{"compound": "orthorhombic PtIrSi2", "space_group": "Pmn21", "system": "under uniaxial strain of +0.5% in the [100] direction", "method": "r²SCAN", "longest Pt–neighbour distance in the first coordination sphere [Å]": 3.009, "average strain perpendicular to the loading direction [%]": -0.126}
{"compound": "PtPdSi2", "space_group": "Pmc21", "system": "-1% biaxial strain in the (001) plane", "method": "PBE", "longest Pt–neighbour distance in the first coordination sphere [Å]": 2.939, "strain perpendicular to the (001) plane [%]": 1.023}
{"compound": "MnP-type PtSi", "system": "-2.4% equibiaxial strain in (001)", "method": "r²SCAN", "longest Pt–neighbour distance in the first coordination sphere [Å]": 2.936, "strain perpendicular to the (001) plane [%]": 2.371}
{"compound": "orthorhombic ordered PtSi0.5Ge0.5", "space_group": "Pmc21", "method": "PBE", "longest Pt–neighbour distance in the first coordination sphere [Å]": 2.991}